Task: estimate the r2SCAN result for carborundum (space group P6_3mc, #186) (4H, uniaxial tensile stress along [0001]).
Answer: σ_true (tension, ε = 1%) 5.58 GPa, σ_true (tension, ε = 2.5%) 13.5 GPa, σ_true (tension, ε = 5%) 25.3 GPa, σ_true (tension, ε = 7.5%) 35.0 GPa, σ_true (tension, ε = 10%) 42.4 GPa and σ_true (tension, ε = 12.5%) 47.0 GPa

Task: estimate the r2SCAN result for copper (space group Fm-3m, #225) ([111] tensile test under a steady hydrostatic tensile preload of 2 GPa, otherwise free to deform, stress and strain zeroed after preloading) (remark: past the first instability in r2SCAN).
Answer: σ_true (tension, ε = 12.5%) 18.8 GPa, σ_true (tension, ε = 15%) 20.5 GPa, σ_true (tension, ε = 15.6%) 20.7 GPa, σ_true (tension, ε = 16.2%) 21.0 GPa, σ_true (tension, ε = 17.5%) 21.4 GPa and σ_true (tension, ε = 20%) 22.0 GPa

Q: What does r2SCAN give for carbon (space group Fd-3m, #227) (under uniaxial tension along [221], all other stress components relaxed)?
A: The σ_true (tension, ε = 1%) is 11.7 GPa, the σ_true (tension, ε = 2.5%) is 28.0 GPa, the σ_true (tension, ε = 5%) is 51.2 GPa, the σ_true (tension, ε = 7.5%) is 69.6 GPa, the σ_true (tension, ε = 10%) is 83.0 GPa and the σ_true (tension, ε = 12.5%) is 91.0 GPa.

Q: What does r2SCAN give for tungsten silicide (space group I4/mmm, #139) (C11b lattice, tensile axis [100], 8 GPa isotropic pressure maintained, all other σ_ij relaxed, σ and ε taken from the pressurized state)?
A: The σ_true (tension, ε = 1%) is 4.42 GPa, the σ_true (tension, ε = 2.5%) is 10.6 GPa, the σ_true (tension, ε = 5%) is 19.8 GPa, the σ_true (tension, ε = 7.5%) is 27.8 GPa, the σ_true (tension, ε = 10%) is 34.6 GPa and the σ_true (tension, ε = 12.5%) is 40.4 GPa.

Task: estimate the r2SCAN result for indium(III) phosphide (space group F-43m, #216) (constant hydrostatic P = 4 GPa, tension ∥ [100], other σ_ij relaxed, σ and ε referenced to the state under P alone).
Answer: σ_true (tension, ε = 15%) 11.8 GPa, σ_true (tension, ε = 17.5%) 14.1 GPa, σ_true (tension, ε = 20%) 16.3 GPa, σ_true (tension, ε = 22.5%) 18.4 GPa and σ_true (tension, ε = 25%) 20.2 GPa

Q: What does r2SCAN give for titanium mononitride (space group Fm-3m, #225) (constant hydrostatic P = 4 GPa, tension ∥ [111], other σ_ij relaxed, σ and ε referenced to the state under P alone) (remark: past the first instability in r2SCAN)?
A: The σ_true (tension, ε = 47.5%) is 114.8 GPa.

Task: estimate the r2SCAN result for boron nitride (space group F-43m, #216) (under uniaxial tension along [110], all other stress components relaxed).
Answer: σ_true (tension, ε = 1%) 8.95 GPa, σ_true (tension, ε = 2.5%) 21.3 GPa, σ_true (tension, ε = 5%) 39.0 GPa, σ_true (tension, ε = 7.5%) 53.4 GPa, σ_true (tension, ε = 10%) 64.9 GPa and σ_true (tension, ε = 12.5%) 73.7 GPa

Task: estimate the r2SCAN result for purple gold (space group Fm-3m, #225) (CaF2-type, under uniaxial tensile stress along [110]).
Answer: σ_true (tension, ε = 15%) 15.9 GPa, σ_true (tension, ε = 17.5%) 16.1 GPa, σ_true (tension, ε = 20%) 16.0 GPa, σ_true (tension, ε = 22.5%) 15.8 GPa and σ_true (tension, ε = 25%) 15.5 GPa

Task: estimate the PBEsol result for platinum dialuminide (space group Fm-3m, #225) (CaF2-type, under uniaxial tensile stress along [100]) (remark: past the first instability in r2SCAN).
Answer: σ_true (tension, ε = 40%) 33.8 GPa, σ_true (tension, ε = 42.5%) 35.2 GPa, σ_true (tension, ε = 45%) 36.3 GPa, σ_true (tension, ε = 47.5%) 37.2 GPa, σ_true (tension, ε = 50%) 37.8 GPa and σ_true (tension, ε = 52.5%) 38.1 GPa

Task: estimate the PBEsol result for barium titanium oxide (space group P4mm, #99) (tetragonal perovskite structure, in tension along [001], other stresses relaxed) (remark: in r2SCAN the structure is unstable, or nearly so, even before it's strained).
Answer: σ_true (tension, ε = 12.5%) 3.97 GPa and σ_true (tension, ε = 15%) 3.85 GPa

Q: What does r2SCAN give for aluminium (space group Fm-3m, #225) (constant hydrostatic P = 8 GPa, tension ∥ [100], other σ_ij relaxed, σ and ε referenced to the state under P alone)?
A: The σ_true (tension, ε = 15%) is 15.9 GPa.

Task: estimate the RPBE result for tantalum mononitride (space group P-6m2, #187) (WC structure, uniaxial tensile stress along [0001] superimposed on a constant 8 GPa hydrostatic pressure, stress and strain measured from the pressurized state) (remark: past the first instability in r2SCAN).
Answer: σ_true (tension, ε = 32.5%) 115.6 GPa, σ_true (tension, ε = 35%) 113.9 GPa and σ_true (tension, ε = 37.5%) 111.0 GPa